Simulation summary

Within DFT (r2SCAN), Co8RhS8 (Fm-3m) is found to have a highest phonon frequency of 475 cm-1, a mean phonon frequency of 281 cm-1, a Debye temperature of the mean phonon frequency of 540 K, a widest phonon gap of 30 cm-1, a zero point energy of 52.3 meV/atom and an isochoric specific heat at 298 K of 0.432 J/(g K). Within r²SCAN+U, Sr<sub>2</sub>MnSbO<sub>6</sub> (I4/m, #87) is found to have a highest phonon frequency of 757 cm-1, a mean phonon frequency of 320 cm-1, a Debye temperature of the mean phonon frequency of 614 K, a widest phonon gap of 42 cm-1, a zero point energy of 59.5 meV/atom and an isochoric specific heat at 298 K of 0.446 J/(g K). RbZn<sub>4</sub>As<sub>3</sub> (P4/mmm, #123) was studied in DFT (r2SCAN) (remark: may be too low, without LO-TO splitting), where its highest phonon frequency equals 237 cm-1. Rb<sub>2</sub>Nb<sub>3</sub>Cl<sub>9</sub> (C2/m, #12) was studied in r²SCAN+rVV10, where its highest phonon frequency equals 359 cm-1, its mean phonon frequency equals 181 cm-1, its Debye temperature of the mean phonon frequency equals 346 K, its widest phonon gap equals 11 cm-1, its zero point energy equals 33.6 meV/atom and its isochoric specific heat at 298 K equals 0.421 J/(g K). Within DFT (r2SCAN), AgRh<sub>2</sub>F<sub>11</sub> (I4/mcm, #140) (remark: has imaginary modes; may be too low, without LO-TO splitting) is found to have a highest phonon frequency of 709 cm-1. monoclinic SrAl<sub>2</sub>Si<sub>2</sub>O<sub>8</sub> (C2/c, #15) was studied in DFT (r2SCAN), where its highest phonon frequency equals 1139 cm-1, its highest longitudinal phonon frequency at gamma equals 1139 cm-1, its mean phonon frequency equals 490 cm-1, its Debye temperature of the mean phonon frequency equals 940 K, its widest phonon gap equals 155 cm-1 and its zero point energy equals 91.2 meV/atom. Within DFT (r2SCAN), ZnS<sub>2</sub>O<sub>7</sub> (P-1, #2) is found to have a highest phonon frequency of 1361 cm-1, a highest longitudinal phonon frequency at gamma of 1361 cm-1, a mean phonon frequency of 518 cm-1, a Debye temperature of the mean phonon frequency of 993 K, a widest phonon gap of 223 cm-1 and a zero point energy of 96.2 meV/atom. Sr<sub>2</sub>AuRhO<sub>6</sub> (C2/m, #12) was studied in DFT (r2SCAN) (remark: has imaginary modes; may be too low, without LO-TO splitting), where its highest phonon frequency equals 699 cm-1.